Simulation summary

Calculations on tricarbonyl(trimethylenemethane)ruthenium adsorbed on a full inhibitor layer of ethanol (bound by EtOH + OH* → C2H5O* + H2O; 5.6 per nm²), less one molecule per cell, on Cu2O(100) with 5.6 bridging OH per nm² (a model of copper's native oxide) (1.43 nm² cell) with transition-state theory on rev-vdW-DF2//r2SCAN+rVV10 (remark: not checked against measurements; with estimated vibrations) yield a log10 of the rate constant of molecular desorption in s⁻¹ (150 °C) of 12.3.
Calculations on the gas-phase reaction GeMe4 + HF → GeMe3F + CH4 with ωB97M(2)//PBE0-D3(BJ) yield a reaction enthalpy at 298 K of -97.9 kJ/mol.
With r2SCAN meta-GGA, we obtain for nitrogen incorporated in place of oxygen in an amorphous oxide of In, Ga and Zn in the atomic ratio 1:1:2 (EF = E_CBM, chemical potentials from ½N2 and ½O2, O site with bonds of 1.92 Å to Ga, 1.94 and 2.03 Å to Zn and 2.20 Å to In before substitution) (remark: a learned potential made the glass; not checked against measurements, and a related check on crystals missed; one site in one model) a formation energy (charge +1) of 5.65 eV and a formation energy (charge -1) of 4.11 eV.
With rev-vdW-DF2, we obtain for CF3CHCHC(CF3)O adsorbed on Al-terminated θ-CuAl2(001) a shortest bond from adsorbate O to surface Al of 1.75 Å, a shortest bond from adsorbate C to surface Al of 2.05 Å, a O-C bond length within the adsorbate of 1.41 Å, a longest C-C bond length within the adsorbate of 1.54 Å and a longest C-F bond length within the adsorbate of 1.38 Å.